Computed values

Ca2Pt2Pd2P3 (#119)
functional: optB88-vdW
electronic density of states near the Fermi level (within about 0.2 eV): 0.427 states/eV per atom

Hg3Zn3S4Se2 (#156)
functional: PET-OMat-S+D3(BJ) (machine-learned potential)
bulk modulus: 59 GPa

Li2Ga3AlIn2 (Immm)
functional: GGA-PBEsol
electronic density of states near the Fermi level (within about 0.2 eV): 0.359 states/eV per atom

Au4MnSe4 (#121)
functional: MACE-MPA-0 (machine-learned potential)
remark: without LO-TO splitting
highest-frequency Γ mode without LO–TO splitting: 178 cm-1

Fe5Co6In (#71), +1.6% biaxial strain parallel to (001)
functional: GGA-PBEsol
volume per atom: 12 Å^3/atom

NbGeO4 (#65), -1% biaxial strain parallel to (001)
functional: PET-OMAD-S (machine-learned potential)
volume per atom: 10 Å^3/atom

LaMnNP (#129)
functional: DFT-LDA
electronic density of states near the Fermi level (within about 0.2 eV): 0.561 states/eV per atom
near-E_F spin polarization: 5.19 %
maximum spin magnetic moment on a single atom: 0.398 Bohr magnetons

Ca3NbN3 (Cmcm)
functional: r2SCAN meta-GGA
remark: doubtful
electron effective mass: 0.78 m₀

Ag3HfF7 (#160)
functional: PET-MAD-S 1.6 (machine-learned potential)
remark: without LO-TO splitting
highest-frequency Γ mode without LO–TO splitting: 557 cm-1

TiPtAl (#194)
functional: LAK
volume per atom: 16 Å^3/atom

CdSc4Ir2 (#166)
functional: MS2
remark: doubtful: it includes the strain energy of another functional's geometry
formation energy per atom: -0.6 eV per atom

Si (silicon) (#12), +2.4% biaxial strain parallel to (010)
functional: Stillinger-Weber (force field)
remark: without LO-TO splitting
highest-frequency Γ mode without LO–TO splitting: 578 cm-1
experiment: unstrained Si (diamond, Fd-3m): highest zone-centre phonon = 521 cm⁻¹ (Raman scattering)